[r2SCAN] Mg2CuNiGe2, (010) film, about 12 Å thick ({001} on the underlying tetragonal axes), with Zn for the outermost Mg: DOS within ~0.2 eV of E_F = 0.451 states/eV per atom
[HSE06] α-dicobalt silicide, (110) surface, 8.8 Å thick film: DOS within ~0.2 eV of E_F = 0.151 states/eV per atom, spin polarisation near the Fermi level = 81.22 %, maximum site-projected spin moment = 1.789 Bohr magnetons
[PBEsol] La5PtZn4 in P4/mmm, (110) surface, 7.8 Å thick film: DOS within ~0.2 eV of E_F = 0.923 states/eV per atom
[EV93] Au4Cu in I4/mmm, (001) surface, 9.7 Å film: DOS within ~0.2 eV of E_F = 0.271 states/eV per atom
[HSE06] molybdenum monoarsenide in P-6m2, (11-20) surface, 5.0 Å thick film: DOS within ~0.2 eV of E_F = 0.289 states/eV per atom
[PBEsol] SrAgIn2Sn in I4mm: DOS within ~0.2 eV of E_F = 0.230 states/eV per atom
[TM] RuPt in R-3m, (10-11) surface, 9.3 Å thick film: DOS within ~0.2 eV of E_F = 1.129 states/eV per atom
[PBEsol+SOC] plutonium in Fddd, (010) surface, 9.7 Å thick film: DOS within ~0.2 eV of E_F = 2.602 states/eV per atom
[MS-B86bl] SnSeTe in Pnma, (010) surface, 4.0 Å thick film (remark: doubtful): DOS within ~0.2 eV of E_F = 0.796 states/eV per atom
[r2SCAN+D3(BJ)-ATM] PdAuIn4 in P4/mmm, (101) surface, 11.1 Å thick film: DOS within ~0.2 eV of E_F = 0.461 states/eV per atom
[r2SCAN] La2Sc3 in R-3m, (11-20) surface, 5.1 Å thick film: DOS within ~0.2 eV of E_F = 1.679 states/eV per atom
[r2SCAN] TiCo2Al2 in R3m, (11-20) surface, 8.2 Å thick film (remark: doubtful: the cells may differ in a second way, such as a distortion that only some of them made, so their differences needn't come from the stated change): DOS within ~0.2 eV of E_F = 0.675 states/eV per atom, spin polarisation near the Fermi level = -18.74 %, maximum site-projected spin moment = 1.382 Bohr magnetons
[r2SCAN] CoAgAl2 in P-3m1, (10-10) surface, 9.8 Å thick film: DOS within ~0.2 eV of E_F = 0.457 states/eV per atom, spin polarisation near the Fermi level = -32.51 %, maximum site-projected spin moment = 1.604 Bohr magnetons
[HSE06] HfZr3Au2 in P4mm, (110) surface, 4.6 Å thick film: DOS within ~0.2 eV of E_F = 0.936 states/eV per atom
[r2SCAN] LaYIrGa, (010) film, about 10 Å thick (on the ordered crystal's own axes): DOS within ~0.2 eV of E_F = 0.759 states/eV per atom
[PBEsol] MgGa2 in P63/mmc, (0001) surface, 13.6 Å film (remark: doubtful): DOS within ~0.2 eV of E_F = 0.462 states/eV per atom
[PBEsol] Nb2B3 in Cmcm, (001) surface, 6.2 Å thick film: DOS within ~0.2 eV of E_F = 0.378 states/eV per atom
[HSE06] NbNi2Sn, (110) film, about 11 Å thick: DOS within ~0.2 eV of E_F = 0.363 states/eV per atom
[optB88-vdW] Y2ScRh3, thin (010)-oriented layer, thickness ≈ 14 Å, indexed as {110} in the underlying cubic cell, Pt substituted for the outermost Rh (remark: doubtful): DOS within ~0.2 eV of E_F = 0.458 states/eV per atom
[r2SCAN] Sr2Ag6In in P-3m1, (10-10) surface, 15.9 Å thick film (remark: doubtful): DOS within ~0.2 eV of E_F = 0.338 states/eV per atom
[PBEsol] TaRu2 in I41/amd, (101) surface, 7.6 Å film: DOS within ~0.2 eV of E_F = 1.123 states/eV per atom
[LDA] MoPt8 in I4/mmm, (110) surface, 11.8 Å thick film: DOS within ~0.2 eV of E_F = 1.055 states/eV per atom
[r2SCAN+D3(BJ)] Ta4AuSiC2 in P-6m2, (11-20) surface, 4.8 Å thick film: DOS within ~0.2 eV of E_F = 0.377 states/eV per atom
[BEEF-vdW] Co3CuAl4 in P4/mmm, (110) surface, 6.0 Å thick film: DOS within ~0.2 eV of E_F = 0.752 states/eV per atom